Simulation summary

SiO2 on (001) silicon, Si dangling bond (backed by two Si and one O) (charge 0; spin moment 1 μB; 1.3 Å into the Si from the interface; nearest its centre are Si at 0.0 Å, O at 1.6 Å and Si at 2.3 Å) in a stack
functional: PBEsol on HSE06 geometries
remark: atoms' shifts narrowly missed their lab check; one small model of the interface
defect-induced initial-state O 1s core-level shift for one atom 3.8 Å from the defect center: 0.00 eV
defect-induced initial-state Si 2p core-level shift for one atom 3.9 Å from the defect center: 0.00 eV
defect-induced initial-state O 1s core-level shift for one atom 3.9 Å from the defect center: 0.00 eV
defect-induced initial-state O 1s core-level shift for one atom 4.1 Å from the defect center: 0.03 eV
initial-state ΔBE(Si 2p) due to the defect (avg. of 3 atoms, 4.3 Å from defect center): 0.01 eV

a-Al2O3/a-In3GaZn2O8 stack, O vacancy (charge 0; 1.2 Å into the amorphous Al2O3 from the interface; nearest its centre are Al at 1.6 Å, Al at 1.7 Å and Al at 1.7 Å) in a stack
functional: PBEsol on HSE06 geometries
remark: atoms' shifts narrowly missed their lab check; one small model of the interface
defect-induced initial-state O 1s core-level shift for one atom 3.4 Å from the defect center: -0.10 eV
defect-induced initial-state O 1s core-level shift for one atom 3.5 Å from the defect center: -0.03 eV
defect-induced initial-state Al 2p core-level shift for one atom 3.5 Å from the defect center: 0.08 eV
defect-induced initial-state In 3d core-level shift for one atom 3.6 Å from the defect center: 0.21 eV

(100)-oriented orthorhombic Hf0.5Zr0.5O2 on amorphous Al2O3, interstitial O (charge 0; 4.1 Å into the amorphous Al2O3 from the interface; nearest its centre are O at 0.0 Å, O at 1.4 Å and Al at 1.8 Å) in a stack
functional: PBEsol on HSE06 geometries
remark: atoms' shifts narrowly missed their lab check; one small model of the interface; the alloy is an ordered stand-in; a lower structure may be missing
initial-state O 1s core-electron binding energy shift (ΔCEBE) induced by the defect on one atom lying 2.7 Å from its centre, the lower in value of 2 classes at that radius: 0.13 eV
initial-state O 1s core-level shift (CLS) in binding energy due to the defect for a single atom at 2.7 Å from its centre (higher in value of 2 inequivalent sites there): 0.34 eV
defect-induced initial-state Al 2p core-level shift for one atom 2.7 Å from the defect center: 0.27 eV
defect-induced initial-state O 1s core-level shift for one atom 2.8 Å from the defect center: 0.02 eV
defect-induced initial-state O 1s core-level shift for one atom 2.9 Å from the defect center: -0.11 eV
defect-induced initial-state Al 2p core-level shift for one atom 2.9 Å from the defect center: -0.04 eV

amorphous HfO2 on amorphous InGaZn4O7, N on O's site with added H (charge 0; 6.8 Å into the amorphous InGaZn4O7 from the interface; nearest its centre are H at 0.5 Å, N at 0.5 Å and Ga at 2.0 Å) in a stack
functional: PBEsol on HSE06 geometries
remark: atoms' shifts narrowly missed their lab check; one small model of the interface
defect-induced initial-state O 1s core-level shift for one atom 2.9 Å from the defect center: -0.03 eV
initial-state O 1s core-electron binding energy shift (ΔCEBE) induced by the defect on one atom lying 3.0 Å from its centre, the lower in value of 2 classes at that radius: -0.07 eV
initial-state O 1s core-level shift (CLS) in binding energy due to the defect for a single atom at 3.0 Å from its centre (higher in value of 2 inequivalent sites there): 0.07 eV
initial-state Zn 2p core-electron binding energy shift (ΔCEBE) induced by the defect on one atom lying 3.0 Å from its centre, the lower in value of 2 classes at that radius: 0.03 eV
initial-state Zn 2p core-level shift (CLS) in binding energy due to the defect for a single atom at 3.0 Å from its centre (higher in value of 2 inequivalent sites there): 0.11 eV
defect-induced initial-state O 1s core-level shift for one atom 3.2 Å from the defect center: -0.06 eV

amorphous Al2O3 on bixbyite In2O3(001), Mg on In's site with added H (charge 0; 3.8 Å into the bixbyite In2O3 from the interface; nearest its centre are H at 1.1 Å, Mg at 1.1 Å and O at 1.4 Å) in a stack
functional: PBEsol on HSE06 geometries
remark: atoms' shifts narrowly missed their lab check; one small model of the interface
defect-induced initial-state O 1s core-level shift for one atom 1.4 Å from the defect center: 0.57 eV
defect-induced initial-state O 1s core-level shift for one atom 1.7 Å from the defect center: -0.22 eV
initial-state ΔBE(O 1s) due to the defect (avg. of 2 atoms, 2.6 Å from defect center): -0.41 eV
defect-induced initial-state O 1s core-level shift for one atom 2.7 Å from the defect center: -0.20 eV
defect-induced initial-state O 1s core-level shift for one atom 2.9 Å from the defect center: -0.35 eV
initial-state In 3d core-electron binding energy shift (ΔCEBE) induced by the defect on one atom lying 3.3 Å from its centre, the lower in value of 2 classes at that radius: -0.03 eV

a-HfO2/a-SiO2 stack, interstitial H (charge +1; 1.3 Å into the amorphous HfO2 from the interface; nearest its centre are H at 0.0 Å, O at 1.0 Å and O at 2.4 Å) in a stack
functional: PBEsol on HSE06 geometries
remark: atoms' shifts narrowly missed their lab check; one small model of the interface; includes a wider rearrangement of the stack
defect-induced initial-state O 1s core-level shift for one atom 3.6 Å from the defect center: 0.27 eV

a-HfO2/a-In3GaZn2O8 stack, O vacancy with added 2 H (charge +4; 2.1 Å into the amorphous In3GaZn2O8 from the interface; nearest its centre are H at 1.5 Å, H at 1.6 Å and O at 1.9 Å) in a stack
functional: PBEsol on HSE06 geometries
remark: atoms' shifts narrowly missed their lab check; one small model of the interface; includes a wider rearrangement of the stack; the passivant doesn't stay bonded at the defect
defect-induced initial-state O 1s core-level shift for one atom 2.8 Å from the defect center: 0.80 eV
defect-induced initial-state Zn 2p core-level shift for one atom 2.9 Å from the defect center: 0.95 eV
initial-state O 1s core-electron binding energy shift (ΔCEBE) induced by the defect on one atom lying 3.0 Å from its centre, the lower in value of 2 classes at that radius: 0.51 eV
initial-state O 1s core-level shift (CLS) in binding energy due to the defect for a single atom at 3.0 Å from its centre (higher in value of 2 inequivalent sites there): 0.78 eV
defect-induced initial-state O 1s core-level shift for one atom 3.1 Å from the defect center: 1.00 eV
initial-state Ga 2p core-electron binding energy shift (ΔCEBE) induced by the defect on one atom lying 3.1 Å from its centre, the lower in value of 2 classes at that radius: 0.64 eV